Simulation summary

PET-OMat-S+D3(BJ) (machine-learned potential) gives InBPAs [R3m, no. 160] an E$_{form}$ of 0.14 eV atom⁻¹.
PBEsol predicts that Ag$_{2}$ZrWO$_{6}$ [R$\bar{3}$, no. 148] has an E$_{form}$ of -1.91 eV atom⁻¹.